Computed values

Within r²SCAN+rVV10, Os2SbP7 (P1) is found to have a density of 6.88 g/cm³, an energy above competing phases of 342 meV/atom and a cohesive energy of 4.59 eV/atom.
Sc3Zr6C8 (P1) was studied in DFT-LDA, where its density equals 5.74 g/cm³, its energy above competing phases equals 42 meV/atom and its states at Fermi level equals 0.44 per eV per atom.